Simulation summary

We ran HSE06 on a vacancy of O next to interstitial H in HfO2 (Pca21) and found that its metastable ε(+3/+2) − Ev is 3.70 eV, its metastable Ec − ε(+3/+2) is 2.39 eV, its metastable ε(-1/-2) − Ev is 5.63 eV, its metastable Ec − ε(-1/-2) is 0.46 eV, its metastable ε(-2/-3) − Ev is 5.42 eV and its metastable Ec − ε(-2/-3) is 0.67 eV.
When a substitutional Al impurity at the Zr site next to a substitutional Sc impurity at the Hf site (Al_Zr–Sc_Hf) in HfZrO4 (Pc) (chemically ordered alloy) is calculated with HSE06 (remark: Al_Zr–Sc_Hf can rearrange into a lower defect), the metastable ε(-1/-2) − Ev is 1.29 eV and the metastable Ec − ε(-1/-2) is 4.29 eV.
When a substitutional Sr impurity at the Zr site next to F in an interstitial position (Sr_Zr–F_i) in baddeleyite (ZrO2) is calculated with r²SCAN (remark: Sr_Zr–F_i(-1) can rearrange into a lower defect; the host may rearrange around Sr_Zr–F_i(-1); Sr_Zr–F_i can rearrange into a lower defect), the metastable ε(-1/-2) − Ev is 1.71 eV.